Formula; System; Functional; Remark; Outward E_kin of H2O after escape (estimate for 1.911 eV recoil) [eV]
amorphous HfO2 with 6.7 OH per nm², then modified (added HCl: 0.8 per nm²); recoil ejection of H2O from the surface, entire H2O fragment knocked perpendicularly away from the surface, initially held by 1 O–Hf bond with its O atom 0.73 Å lower than the highest atom, lateral cell area 1.19 nm², 0 K; r²SCAN molecular dynamics; "not checked against measurements; may be off, as the trajectory didn't conserve energy well; a learned potential made the glass"; 0.03